nonpolar orthorhombic Pbcn Hf₀.₅Zr₀.₅O₂ co-doped with 6.25% Sc on the cation sublattice and 3.12% H on the anion sublattice, stress-free, one quasi-random Hf15Zr15Sc2O62H2 cell by r2SCAN+rVV10 => effective coordination number around O 2.9, average bond length of O 2.084 Å, effective coordination number around H 3.0, average bond length of H 2.184 Å
strontium and tantalum co-doped HfO₂, antipolar orthorhombic phase (Pbca), at 6.25% and 12.5% of cation sites, respectively, stress-free, one quasi-random Hf26Ta4Sr2O64 cell by r2SCAN+rVV10 => effective coordination number around O 3.3, average bond length of O 2.121 Å